crystal, space group, system, theory, ionization potential [eV]
antimony tritelluride, "R-3m, no. 166", "two-dimensional (2D) nanosheet, 1-layer-thick film", r²SCAN+D3(BJ), 5.02